Simulation summary

Sr4SeS3 (space group C2/m, no. 12), V_{Se} by DD-RSH-CAM (remark: further charges may be stable) -> transition level above valence band (+2/+1) 2.11 eV, transition level below conduction band (+2/+1) 1.94 eV, transition level above valence band (+1/0) 3.26 eV, transition level below conduction band (+1/0) 0.78 eV
(100)-oriented NiLaO3 surface (space group Pnma, no. 62), terminated by O over LaNiO by r²SCAN -> outer atoms move out from slab middle (O) -0.27 Å